Computed values

compound	space group	system	method	remark	result	measured
Gd₆As₂P₃Te	C2/m	-	r2SCAN meta-GGA	-	net magnetization 3.53 μB/atom	-
Sr₂Rh₂Ni	Immm	-	DFT-LDA	-	DOS near EF (about ±0.2 eV) 1.019 states/eV per atom	-
CoIr₂In₃	P3̄m1	-	HSE06 hybrid DFT	-	net magnetization 0.27 μB/atom	-
PbAt2	R-3m	-	DFT-LDA	-	calculated VBM–CBM gap 1.27 eV	-
D022 VPt₃	I4/mmm	(100) in-plane biaxial strain of -0.75%	GGA-PBEsol	-	DOS near EF (about ±0.2 eV) 0.938 states/eV per atom; average vF 3.053 10⁵ m/s; spin polarization near EF 24.83 %; maximum local spin moment 0.441 μB; E_strain 1.873 meV per atom; avg. in-plane stress (+ = tension) -2.607 GPa	unstrained VPt3 (phase not stated): ordered moment = 1 μB (for V, 1.7 K, atomically ordered)
Mo2IrCo5	Amm2	+1.5% shear strain between [010] and [100]	r2SCAN meta-GGA	-	net magnetization 0.47 μB/atom	-
Fe2NiB	I-4	+3% uniaxial strain along [100]	PET-OMat-S (machine-learned potential)	-	average volume per atom 9.6 Å³/atom	-
Sr2Ca2Sb2S	I4/mmm	-	BEEF-vdW	-	average volume per atom 33.9 Å³/atom	-
iron platinum	R3̄m	-	PBEsol+SOC	-	DOS near EF (about ±0.2 eV) 0.766 states/eV per atom; maximum local spin moment 2.805 μB; maximum magnitude of the site-projected orbital moment 0.092 μB	FePt (chemically ordered): ordered moment = 2.8 μB (for Fe, neutron diffraction)
Co₃GeTe₄	I4̄2m	non-spin-polarized	HSE06 hybrid DFT	doubtful: it relaxed to a cell whose proportions differ from the given one's by over 8%	DOS near EF (about ±0.4 eV) 0.706 states/eV per atom	-
Mg₂Zr₂Mn	I4/mmm	-3% uniaxial deformation along [110], cell otherwise fixed	mBEEF	-	DOS near EF (about ±0.2 eV) 0.695 states/eV per atom	-
magnesium boronitride	P4/mmm	+1.5% biaxial strain in (100), no Poisson relaxation	M11	-	calculated VBM–CBM gap 6.23 eV	-
MgGaInSe₂STe	P1	-	HSE06 hybrid DFT	-	calculated lowest direct bandgap 2.274 eV; orientationally averaged effective hole mass (harmonic average) 0.382 m_e	-
U2Cu4Bi5	I4/mmm	-	PBEsol+D3(BJ)	not the ground state	net magnetization 0.39 μB/atom	-
Hf2MoC2N	Imm2	-	GGA-PBEsol	-	E_f -0.94 eV atom⁻¹	-
ordered In₀.₂₅Ga₀.₇₅As₀.₅Sb₀.₅	Pmm2	-	DFT-LDA	-	average volume per atom 26.6 Å³/atom	-
ordered ZrIrSi₀.₇₅Ge₀.₂₅	Pm	-1.5% [100] uniaxial strain	GGA-PBEsol	-	average volume per atom 15.9 Å³/atom	-
La₂Cu₂O₅	Pbam	(100) in-plane biaxial strain of -0.8%	r2SCAN meta-GGA	-	longest Cu bond length in the first coordination shell 1.951 Å; relative change in the (100) interplanar spacing 0.956 %	-
xenon	Fm3̄m	-	rVV10	-	polycrystalline shear modulus in the Voigt-Reuss-Hill approximation 3.15 GPa; polycrystalline Young's modulus (Hill) 8.08 GPa; stiffness matrix element C11 8.48 GPa; stiffness matrix element C12 4.97 GPa; stiffness matrix element C44 4.67 GPa	-
V₃Cr₂C₂N₃	R3m	-	DFT-LDA	-	calculated VBM–CBM gap 0.00 eV	-
AlB2-type magnesium diboride	P6/mmm	-	GGA-PBEsol	without LO-TO splitting	highest Γ-point phonon frequency 692 1/cm	-
C8H8O2Te2	P-1	-	HSE06+D3	-	calculated VBM–CBM gap 1.18 eV	-
rock-salt HgS	Fm-3m	-	r2SCAN+D3(BJ)	doubtful	E_f -0.12 eV atom⁻¹	HgS (P3121): formation enthalpy = -58.2 kJ/mol (298 K, red form)
ordered Si₀.₅Ge₀.₅O₂	P3̄m1	-	r2SCAN+rVV10	-	E_f -2.22 eV atom⁻¹	-
La₅ZnPb₃	P6₃/mcm	(0001) in-plane biaxial strain of -0.8%	GGA-PBEsol	-	DOS near EF (about ±0.4 eV) 1.134 states/eV per atom; E_strain 1.712 meV per atom; avg. in-plane stress (+ = tension) -1.014 GPa	-
V₂Al₅Fe	Cmmm	-	PBEsol+DMFT	-	largest paramagnetic-state d-shell local moment at long times 2.175 μB; largest instantaneous d-shell magnetic moment 2.495 μB	-
Nb₃Ta₂Mo₂	R3̄m	in the unit cell of Nb₃Ru₂Mo₂	optB88-vdW	-	DOS near EF (about ±0.2 eV) 0.833 states/eV per atom	-
TlTe	I4/mcm	on the lattice of TlSe	MACE-MPA-0 (machine-learned potential)	without LO-TO splitting	highest Γ-point phonon frequency 146 1/cm	-
Rh₂Pt₃Cu₂	R3m	-	GGA-PBEsol	-	crystallographic density Dx 15.93 g/cm^3; average nearest-neighbor distance 2.611 Å; length of lattice vector a 2.700 Å; c-axis length 45.48 Å; average of the 12 shortest interatomic distances from the Rh site 2.694 Å	-
CaRh₃Sn₂	P6/mmm	-	r2SCAN+SOC	-	calculated VBM–CBM gap 0.00 eV	-
Fe₆Pd₅Ni	Immm	-	PET-OMat-S (machine-learned potential)	-	E_f -0.05 eV atom⁻¹	-
double perovskite tricalcium tungstate	-	+2.4% [100] uniaxial strain	HSE06 hybrid DFT	-	calculated lowest direct bandgap 4.779 eV; median of the optical transition energies 9.534 eV	-